Calculated properties

formula	symmetry	case	theory	result
(211)-oriented cubic hafnium rhenium nitride Hf3Re2N surface	P4132	-	r2SCAN	E_surf 2.5 J m⁻²
(211)-oriented cubic intermetallic NdNi4In surface	F-43m	without spin polarization	r2SCAN	E_surf 1.6 J m⁻²
hexagonal nickel germanide Ni3Ge2	P63/mcm	-	r2SCAN	ΔH_f -0.2 eV atom⁻¹
AcCu8In7O16	P2/m	-	HSE06	calculated density 6.48 g cm⁻³; energy relative to competing phases 29 meV per atom
monoclinic Ta40ScSb8Se8	C2	-	r2SCAN	ΔH_f -0.3 eV atom⁻¹
AlB2-type chromium diboride	P6/mmm	-	r2SCAN, with faces that a learned potential relaxed and DFT didn't	5 nm particle formation energy from slabs optimized with a machine learning potential rather than DFT -0.216 eV atom⁻¹
hexagonal zirconium iridium telluride Zr6IrTe2	P-62m	-	r2SCAN	calculated band gap 0.0 eV
ScZr5N6	C2/m	-	r2SCAN	cell volume per atom 12 Å³/atom
orthorhombic bismuth scandium oxide BiScO4	Cmmm	-	r2SCAN+rVV10	cell volume per atom 13 Å³/atom
(111)-oriented cubic zirconium iridium boride Zr2Ir6B surface	Fm-3m	-	r2SCAN	meta-GGA (r2SCAN) adsorption energy for *O -0.51 eV; meta-GGA (r2SCAN) adsorption energy for *N -0.22 eV; E_ads(N) − E_ads(O) (r2SCAN) 0.29 eV
TiSnO3	I4/m	-	r2SCAN+U	net spin moment 0.0 Bohr magnetons per atom
(010)-oriented orthorhombic intermetallic MgCuZn surface	Imma	-	r2SCAN	E_surf 1.4 J m⁻²